| Compound | Symmetry | Case | Functional | Remark | Result |
|---|---|---|---|---|---|
| Ni1 Sb1 Zr1(100) surface | #62 | spin polarization neglected | r²SCAN | perhaps lowered by a distortion | surface energy γ 1.55 J/m2 |
| O6 Sb1 Y3 | #199 | Ca dopant on an Y site | derived from HSE06, and from the study of a defect (r²SCAN, against HSE06's band edges) | - | energy distance of the dopant acceptor level from the valence or conduction band edge, whichever is closer 1.52 eV |
| Y3Cu5 | Cmcm | - | LDA | - | G 25 GPa; tensile modulus 69 GPa |
| HfVO4F | P4/n | (001) surface | r²SCAN+rVV10 | - | ionisation energy 8.89 eV |
| Ge1 Nb3(221) surface | #123 | - | r²SCAN | - | surface energy γ 1.74 J/m2 |
| N1 Si1 | #164 | - | HSE06 | - | net spin moment 0.00 Bohr magnetons per atom |
| S2 Ta3(001) surface | #139 | - | r²SCAN+rVV10 | - | surface energy γ 0.29 J/m2 |
| BiSbSiO6 | P312 | (11-22) surface | r²SCAN | - | surface energy γ 0.90 J/m2 |
| Ge5TeSe4 | Pm | - | r²SCAN | - | calculated minimum direct energy gap 1.02 eV |
| As1 In1 Ni3 | #187 | - | r²SCAN | the magnetic order is undecided | largest site-resolved magnetic moment 0.22 μ_B; saturation magnetization 0.00 T; modulus of the electron spin polarization P(EF) 0.00 %; E(lowest non-FM order) − E(FM) -3 meV per magnetic atom |
| Ba2 O8 Si3(101) surface | #14 | - | r²SCAN | perhaps lowered by a distortion | surface energy γ 0.99 J/m2 |
| Mn1 Pd3 Tc2 | #189 | neutral Mn monovacancy | r²SCAN | - | ΔM_tot per vacancy 4.19 μ_B |
| Cd1 F3 K1 | #62 | - | HSE06 with spin-orbit coupling | - | calculated E_gap 6.13 eV |
| Au1 O32 Ti15 | #2 | - | r²SCANh | the magnetic order is undecided | largest site-resolved magnetic moment 0.36 μ_B; saturation magnetization 0.02 T |
| Ni7 Pt4 Te1(001) surface | #71 | - | r²SCAN | - | electron work function 3.92 eV |
| Al2 Bi1 Sb1 | #115 | - | r²SCAN | - | volume per atom 30.8 Å³ per atom |
| BaPd | Pm-3m | interstitial H | r²SCAN | - | total magnetic moment of the cell with one extra H atom relative to the pristine cell 0.00 μ_B |
| ZnSeO3 | Pnma | - | HSE06 | - | calculated minimum direct energy gap 5.39 eV; calculated band gap including spin-orbit coupling 5.17 eV |
| Ba9 O2 Pd6(10-11) surface | #148 | - | r²SCAN | - | surface energy γ 0.45 J/m2 |
| Hf9GaGe4 | I4/mcm | - | r²SCAN | - | net spin moment 0.00 Bohr magnetons per atom |
| La1 Os1 | #194 | - | LDA | - | compression modulus 113 GPa |
| Sr3Ca4Zn8Os(CO3)16 | R-3 | - | HSE06 | - | calculated band gap including spin-orbit coupling 2.65 eV |
| Cs1 N40 Si16 Ta14 W2 | #38 | - | r²SCAN | the magnetic order is undecided | net spin moment 0.03 Bohr magnetons per atom |
| N7 Sc6 Zr2 | #225 | - | r²SCAN | - | ΔHf -2.01 eV per atom |